DFT results

| formula | space group | system | theory | remark | result |
|---|---|---|---|---|---|
| VPt₃ | P6₃/mmc, hexagonal | j: 0.85, double counting: fixed, bands: r2scan, kelvin: 600 | r2SCAN+DMFT at 600 K with J = 0.85 eV and a fixed double counting | with mostly assumed scattering | paramagnetic DMFT electronic thermal conductivity at 600 K 24.9 W m⁻¹ K⁻¹ |
| RuO₂H | P2₁, monoclinic | - | r2SCAN+DMFT at 600 K | with mostly assumed scattering | paramagnetic DMFT electronic thermal conductivity at 600 K 3.0 W m⁻¹ K⁻¹; paramagnetic-state power factor at 600 K from dynamical mean-field theory 4.9 μW/(cm K²) |
| Ru₇IrO₁₆ | Immm, orthorhombic | - | r2SCAN+DMFT at 600 K | with mostly assumed scattering | paramagnetic DMFT electronic thermal conductivity at 600 K 20.1 W m⁻¹ K⁻¹ |